Computed values

MS0 predicts that YHBrI (space group #164) (remark: doubtful: differences from other cells or methods may come from unequal k-meshes, smearings or other settings) has an average electron effective mass of 0.97 m0. r2SCAN meta-GGA gives In2Ga2Al3N7 (space group #8) an average electron effective mass of 0.21 m0. r2SCAN meta-GGA predicts that Cs5AuP2 (space group R-3m) has an average electron effective mass of 0.43 m0. r2SCAN meta-GGA predicts that Cs3TaS2Se2 (space group #42) has an average electron effective mass of 0.98 m0.